{"compound": "Li4Hf3TiRh4Pb4", "space_group": "P-43m", "method": "r2SCAN meta-GGA", "photon energy at which the absorption coefficient reaches 10 μm⁻¹ [eV]": 1.663, "reflectance R at λ = 589 nm [%]": 54.70, "refractive index at 589 nm": 5.637, "imaginary part of the refractive index at 589 nm": 2.393, "refractive index at 193 nm": 1.025, "imaginary part of the refractive index at 193 nm": 2.560}
{"compound": "Sc3Te2Se2", "space_group": "C2/m", "system": "(110) surface, 11.1 Å film", "method": "r2SCAN meta-GGA", "WF [eV]": 4.15}
{"compound": "SrPd4Ag", "space_group": "F-43m, no. 216", "system": "Ca_{Sr} defect, sublattice concentration 1/4", "method": "r2SCAN meta-GGA", "unit-cell parameter a [Å]": 7.591, "⟨d⟩ from the doped site to its 16 NNs [Å]": 3.146, "change in cell volume per atom [%]": -1.085}
{"compound": "NbSn3S8", "system": "Zr_{Nb} defect in a sheet, sublattice concentration 1/4", "method": "HSE06 hybrid DFT", "computed maximum gap around the Fermi energy [eV]": 0.703, "computed HOMO-LUMO gap [eV]": 0.000}